DFT results

| crystal | case | method | result |
|---|---|---|---|
| the reaction CH2* + O* → CH* + OH* on Ir(100) | - | rev-vdW-DF2 | C-H bond length in the transition state (breaking bond) 1.33 angstrom; H···O distance in the TS geometry (bond making) 1.27 angstrom; ν‡ (magnitude of the imaginary frequency, fixed slab) 1435 1/cm; net adsorbate charge at the transition state from Bader analysis -0.82 e; ZPE(TS) − ZPE(reactant state) -0.14 eV |
| the reaction Ru(EtCp)2* → Ru(cyclo[C(CHCH3)CHCHCHCH])(EtCp)* + H* on Al-terminated RuAl(100) precovered with 2.5 CH3 per nm² | 1.61 nm² cell | rev-vdW-DF2 | C-H bond length in the transition state (breaking bond) 1.58 angstrom; ν‡ (magnitude of the imaginary frequency, fixed slab) 1276 1/cm; net adsorbate charge at the transition state from Bader analysis -0.63 e; ZPE(TS) − ZPE(reactant state) -0.18 eV |
| reaction Ru(acac)2(CO)2* → Ru(CH3C(O)CHC(CH2)O)(acac)(CO)2* + H* on Ru(0001) precovered with 5.7 CO per nm² | 1.59 nm² cell, acac: acetylacetonate | rev-vdW-DF2 | C-H bond length in the transition state (breaking bond) 1.45 angstrom; ν‡ (magnitude of the imaginary frequency, fixed slab) 812 1/cm; net adsorbate charge at the transition state from Bader analysis -0.58 e |